{"formula": "BaTiO3(001) thin-film capacitor (polar tetragonal P4mm phase) with Co-terminated CoAl(001) electrodes at zero bias (short circuit)", "case": "monodomain ferroelectric of 17 cation planes with TiO2 terminations, CsCl-type CoAl epitaxially strained to it, atomically sharp interfaces, planes counted from the interface with negative bound polarization charge", "xc": "r2SCAN+rVV10", "remark": "not checked against measurements", "out-of-plane polar cation-anion offset in cation plane 13 [Å]": 0.12, "out-of-plane polar cation-anion offset in cation plane 14 [Å]": 0.10, "out-of-plane polar cation-anion offset in cation plane 15 [Å]": 0.11, "out-of-plane polar cation-anion offset in cation plane 16 [Å]": 0.10, "out-of-plane polar cation-anion offset in cation plane 17 [Å]": 0.10}
{"formula": "monoclinic (P21/c) ZrO2 with Sc on 6.25% of the cation sites and compensating vacancies on 1.56% of the O sites", "case": "clamped to the polar phase's (001) plane at +3% biaxial strain, in its own lowest orientation, one quasi-random Zr30Sc2O63 cell", "xc": "r2SCAN+rVV10", "remark": "not checked against measurements", "shortest edge of the pseudocubic cell [Å]": 5.114, "middle edge of the pseudocubic cell [Å]": 5.212, "longest edge of the pseudocubic cell [Å]": 5.418}
{"formula": "zinc-blende ZnS(110), with one H2S for each top Zn, a third of them split into SH and H", "case": "Cl atom (in ClMoO2; bonded to Mo) of the adsorbed product of the step S-H* + MoO2Cl2 → S-MoO2Cl* + HCl, coverage 0.82 per nm²", "xc": "HSE06 ΔSCF on r2SCAN+rVV10 geometries", "remark": "not checked against measurements; the surface is metastable, as it has a lower form; the product may have lower forms", "core-level Cl 2p3/2 binding-energy shift (relative to Cl bonded to Mo in gaseous MoO2Cl2) [eV]": -2.37}
{"formula": "gas-phase dissociative ionization e⁻ + GaCl(NEt2) → GaCl + NEt2⁺ (rearranged) + 2 e⁻", "xc": "PBE0-D3(BJ)//ωB97X-D3(BJ)", "remark": "not checked against measurements", "thermochemical threshold energy at 0 K [eV]": 5.97}
{"formula": "amorphous form of Ga2O3", "case": "Ga atom (with a share of the trapped electrons; neighbours O at 1.90, 1.95 and 2.06 Å; nearest metal Ga at 2.63 Å; 1.64 Å from the defect) at an O vacancy (charge 0; the missing O was bonded to 2 Ga; nearest metals Ga at 1.3 Å, Ga at 1.6 Å, Ga at 3.0 Å, Ga at 3.5 Å and Ga at 3.7 Å)", "xc": "r²SCAN", "remark": "not checked against measurements; a learned potential made the glass; includes a lasting rearrangement of the glass; with the core hole its sign may differ", "initial-state Ga 1s binding-energy shift (relative to its element's mean in the defect-free film) [eV]": 0.69, "initial-state Ga 1s binding-energy shift (relative to the same atom without the defect) [eV]": 0.50}
{"formula": "dissociative ionization of gaseous Ni(CO)3(PF3) by electron impact to give Ni(CO)3 + PF3⁺ + 2 e⁻", "xc": "PBE0-D3(BJ)//ωB97X-D3(BJ)", "remark": "not checked against measurements", "thermochemical threshold energy at 0 K [eV]": 12.33}
{"formula": "gas-phase reaction Ge(NMe2)3(OH) → Ge(NMe2)2(OH) + NMe2", "xc": "r2SCAN-D4//PBE0-D3(BJ)", "remark": "not checked against measurements", "bond dissociation enthalpy at 298 K [kJ/mol]": 261.4}
{"formula": "non-crystalline In–Ga–Zn oxide with [In]:[Ga]:[Zn] = 3:1:1", "case": "O atom (bonded to 2 Ga at 1.78 to 1.80 Å), pristine structure from quench run 3", "xc": "LAK on r2SCAN geometries", "remark": "such values missed their lab check; a learned potential made the glass; the sign means little, as η is near 1", "quadrupole coupling C_Q of ¹⁷O [MHz]": 4.83}
{"formula": "amorphous In-Zn mixed oxide with a molar In-to-Zn ratio of 1:3", "case": "In atom (bonded to 5 O; to 6 O without the defect; 2.66 Å from the defect) at an O vacancy holding two H (charge +2; as one H on metal and a hydroxyl; the missing O was bonded to 3 In and 1 Zn; nearest metals Zn at 2.1 Å, In at 2.1 Å, In at 2.2 Å, In at 2.7 Å and Zn at 2.8 Å)", "xc": "LAK on r2SCAN geometries", "remark": "such values missed their lab check, which had only other elements; a learned potential made the glass", "quadrupole coupling C_Q of ¹¹⁵In [MHz]": 161}
{"formula": "an isolated pair of neutral Rb and Sb atoms", "case": "lowest electronic state found, relative to the separate atoms", "xc": "scalar-relativistic Hartree-Fock", "remark": "not checked against measurements", "interaction energy (1.3 Å apart) [eV]": 79.49, "interaction energy (1.4 Å apart) [eV]": 56.18, "interaction energy (1.5 Å apart) [eV]": 39.87, "interaction energy (1.6 Å apart) [eV]": 28.49, "interaction energy (1.8 Å apart) [eV]": 15.01, "interaction energy (2 Å apart) [eV]": 8.402}
{"formula": "elementary step CH2C(O)CHC(CH2)O* + * → CH2C(O)CHC(CH)O* + H* on Rh(111)", "xc": "harmonic transition-state theory on rev-vdW-DF2", "remark": "this method missed its lab check on barriers", "log10 of the forward rate constant in s⁻¹ (200 °C)": 3.2, "log10 of the forward rate constant in s⁻¹ (300 °C)": 5.1, "log10 of the forward rate constant in s⁻¹ (400 °C)": 6.4, "log10 of the backward rate constant in s⁻¹ (300 °C, per site at unit coverages)": 7.8}
{"formula": "gas-phase silylation Rh(C2H4)2(acac) + SiH4 → Rh(C2H4)2(SiH3) + Hacac", "case": "Hacac: acetylacetone (enol), acac: acetylacetonate", "xc": "transition-state theory with Eckart tunneling on ωB97M-V//ωB97X-D3(BJ)", "remark": "not checked against measurements", "log10 of the reaction probability per collision (100 °C, high-pressure limit)": -17.9, "log10 of the reaction probability per collision (200 °C, high-pressure limit)": -14.7, "log10 of the reaction probability per collision (300 °C, high-pressure limit)": -12.6, "log10 of the reaction probability per collision (400 °C, high-pressure limit)": -11.1}
{"formula": "the aqueous equilibrium [MoO4]²⁻ + C2H6O2 ⇌ [MoO3(C2H4O2)]²⁻ + H2O", "case": "ligand, in any protonation state: ethylene glycol", "xc": "PBE0-D3(BJ)/SMD//B3LYP-D4 with no outer waters", "remark": "not checked against measurements, and ωB97M-V/SMD's mean absolute error on binding constants is 8.1 log units", "log10 of the equilibrium constant at 25 °C": -7.3}
{"formula": "bare (100)-oriented Ge surface reconstructed into a p(2×2) pattern of tilted dimers", "case": "SiH2Cl2 adsorbed, 1.28 nm² slab cell, gas phase at 10 Pa", "xc": "transition-state theory on optB88-vdW//r2SCAN+rVV10", "remark": "not checked against measurements", "log10 of the equilibrium fractional coverage by the intact molecule, ignoring reactions (250 °C)": -7.9}
{"formula": "bare Mo(110)", "case": "reaction MoOCl4 → MoOCl3* + Cl* at a full inhibitor layer of pyridine (bound by pyridine → C5H4N* + ½ H2; 4.6 per nm²), 1.54 nm² cell", "xc": "r2SCAN+rVV10", "remark": "not checked against measurements", "reaction energy (from the separated reactants to the adsorbed products) [eV]": -2.59}
{"formula": "Hf0.5Zr0.5O2:(Y,Ta) in the polar Pca2₁ phase, on 6.25% and 6.25% of cation sites respectively", "case": "(001) film with εxx = εyy = -2% in the film plane, one quasirandom Hf14Zr14Y2Ta2O64 supercell, monodomain, index 1 for the long axis, index 3 for the polarization direction relative to fluorite", "xc": "r2SCAN+rVV10", "clamped-ion piezoelectric constant e33 [C/m²]": 0.68, "internal-strain part of the piezoelectric constant e33 [C/m²]": -1.60, "clamped-ion elastic constant C33 [GPa]": 454}
{"formula": "amorphous TiO2 with 4.1×10¹⁴ OH/cm²", "case": "trichloro(cyclopentadienyl)hafnium adsorbed, 1.46 nm² slab cell, gas phase at 10 Pa", "xc": "transition-state theory on ωB97M-V//r2SCAN+rVV10", "remark": "not checked against measurements; one patch of a glass that a learned potential made", "log10 of the equilibrium fractional coverage by the intact molecule, ignoring reactions (250 °C)": 0.0}
{"formula": "wurtzite AlN", "sg": "P63mc", "case": "C on N's site next to a vacancy of Al, charge -1, spin 1/2, about Cs symmetry, nucleus: N with 4 Al at 1.88 to 1.90 Å, 2.91 Å from the atom with the most spin, mean of 2 alike", "xc": "HSE", "remark": "this charge is never the stable one", "principal ¹⁴N hyperfine value (smallest in size) [MHz]": 1.30, "principal ¹⁴N hyperfine value (middle in size) [MHz]": 1.31, "principal ¹⁴N hyperfine value (largest in size) [MHz]": 7.67, "core-polarization part of the isotropic ¹⁴N hyperfine coupling [MHz]": -1.95}
{"formula": "gas-phase reaction MoCl5 + cyclo[OSiH2OSiH2OSiH2] → Mo(OSiH2OSiH2OSiH2Cl)Cl4", "case": "second reactant: a molecular model of a siloxane ring of three Si; surface modeled: silica", "xc": "PW6B95-D3(BJ)//ωB97X-D3(BJ)", "remark": "not checked against measurements; the new group bends back onto the metal, which a surface may not allow; the bond is only partly broken in the product", "reaction enthalpy at 298 K [kJ/mol]": -51.0}
{"formula": "reaction Me-amd* → CH3NC(CH3)NCH2* + H* on IrAl(110)", "case": "Me-amd: N,N'-dimethylacetamidinate", "xc": "non-spin-polarized r2SCAN+rVV10//rev-vdW-DF2 in VASP", "remark": "the same calculation in rev-vdW-DF2 missed its lab check; these minima needn't be the lowest", "forward barrier from the local minimum just before the transition state [eV]": 0.506, "reverse barrier from the local minimum just after the transition state [eV]": 0.730}
{"formula": "the gas-phase reaction NiI2 + NH3 → NiI(NH2) + HI", "xc": "ωB97M(2)//PBE0-D3(BJ)", "remark": "not checked against measurements; the saddle lies below the separated products; the barrier from the reactants' complex may be much higher", "activation enthalpy at 298 K (one step, from separated reactants) [kJ/mol]": 85.9}
{"formula": "Q³ α-cristobalite SiO2(101) surface (4.9 SiOH nm⁻²)", "case": "band of the symmetric C-H stretch of CH3 bonded to N (4 modes per cell) at the reacting site before the step O-Hf(C5H5)(NMe2)2* → O-HfH(C5H5)(NMe2)* + MeN=CH2 (earlier: HfCp(NMe2)3 binds at O-H and loses NMe2 as HNMe2), A_cell = 1.6 nm²", "xc": "GGA-PBEsol", "mean length of the stretching bonds [Å]": 1.110}
{"formula": "the gas-phase insertion Ti(CH3)Cl3 + SiH2 → Ti(SiH2Cl)(CH3)Cl2", "xc": "ωB97X-D3(BJ)", "Ti-Cl distance (broken bond, in the product) [Å]": 3.63, "Ti-Cl Mayer bond order (broken bond, in the product)": 0.06, "Ti-Si distance (new bond in the product) [Å]": 2.49, "Ti-Si Mayer bond order (new bond in the product)": 0.92, "Si-Cl distance (new bond in the product) [Å]": 2.07, "Si-Cl Mayer bond order (new bond in the product)": 1.09}
{"formula": "non-crystalline In–Ga–Zn oxide with [In]:[Ga]:[Zn] = 5:1:3", "case": "Ga atom (bonded to 4 O; 2.84 Å from the defect) at interstitial H (charge +1; as a hydroxyl; nearest metals Zn at 2.3 Å, Zn at 2.6 Å, In at 2.6 Å, In at 2.6 Å and Ga at 2.8 Å)", "xc": "HSE06 on r2SCAN geometries", "remark": "such values missed their lab check; a learned potential made the glass; the sign means little, as η is near 1", "quadrupole coupling C_Q of ⁷¹Ga [MHz]": -20.2}
{"formula": "pristine MgO(100)", "case": "N atom (bonded to 2 H and C, and to Mg of the surface) of intact adsorbed aniline, coverage = 0.71/nm2", "xc": "PBEsol ΔSCF on r2SCAN+rVV10 geometries", "core-level N 1s binding energy (from the vacuum level of the adsorbate-free surface, calibrated to one measured line) [eV]": 405.11}
{"formula": "clean (0001) facet of Ru", "case": "reaction RuO4 → RuO3* + O* at a full inhibitor layer of butylphosphonic acid (bound by BuPO3H2 → PC4H10O3* + ½ H2; 5.7 per nm²), less one molecule per cell,, slab cell with a surface area of 1.57 nm²", "xc": "optB88-vdW//r2SCAN+rVV10", "remark": "not checked against measurements; other bonds change too; the reference layer relaxed to a lower form; the top may be a constrained point on the way into the layer", "transition-state energy (relative to the separated reactants) [eV]": -1.22, "shift of the transition-state energy by the inhibitor (inhibited less uninhibited surface, each at its best site) [eV]": 3.34}
{"formula": "β-Si3N4(0001) slab carrying 6.0 OH and 6.0 NH surface groups per nm²", "case": "reaction C4H12NOSi* + H* → C4H13NOSi at a full inhibitor layer of bis(dimethylamino)dimethylsilane (bound by SiMe2(NMe2)2 + H* → SiC4H12N* + C2H7N; 2.0 per nm²), slab cell with a surface area of 1.50 nm²", "xc": "optB88-vdW//r2SCAN+rVV10", "remark": "r2SCAN+rVV10 missed its lab check on layers' densities and losses; the product isn't quite the equation's; the slab has a lower form", "reaction energy (to the separated products) [eV]": 4.48}
{"formula": "one Na atom on free-standing monolayer 1T-TiS2 with one S vacancy in the upper face", "case": "where it lands from below", "xc": "r2SCAN+rVV10", "remark": "this method missed its lab check", "height above the sheet's mid-plane [Å]": -3.22}
{"formula": "amorphous In-Zn mixed oxide with a molar In-to-Zn ratio of 1:1", "case": "In atom (bonded to 6 O; 3.80 Å from the defect) at an O vacancy (charge +2; the missing O was bonded to 3 In and 1 Zn; nearest metals Zn at 2.1 Å, In at 2.2 Å, In at 2.5 Å, In at 2.7 Å and Zn at 3.4 Å)", "xc": "LAK on r2SCAN geometries", "remark": "such values missed their lab check, which had only other elements; a learned potential made the glass", "quadrupole coupling C_Q of ¹¹⁵In [MHz]": 187}
{"formula": "bare C54-phase TiSi2(001)", "case": "reaction RuCpEt(CO)2 → Ru(C5H5)(CO)2* + Et* (RuCpEt(CO)2 = dicarbonyl(cyclopentadienyl)(ethyl)ruthenium), 1.57 nm² slab cell, gas phase at 10 Pa", "xc": "transition-state theory on r2SCAN+rVV10", "remark": "this method missed its lab check on sticking probabilities; a higher saddle may lie on the way; includes a rearrangement of the surface; the adsorbed molecule has a nearly broken bond; the slab has a lower form; with estimated vibrations", "log10 of the prefactor of the reaction from the adsorbed state in s⁻¹ (250 °C)": 12.7, "log10 of the rate constant of the reaction from the adsorbed state in s⁻¹ (250 °C)": -0.5}
{"formula": "Σ3 (110) twist grain boundary in fcc Al", "xc": "GGA-PBEsol", "remark": "the same calculation in r2SCAN missed its lab check", "grain boundary energy [J/m²]": 0.524}
{"formula": "titanium–cesium neutral-atom pair in isolation", "case": "lowest-lying state found, central collision (b = 0), energy in the centre-of-mass frame", "xc": "scalar-relativistic PBE0", "remark": "not checked against measurements", "distance of closest approach (at 1000 eV) [Å]": 0.615, "distance of closest approach (at 3000 eV) [Å]": 0.4318}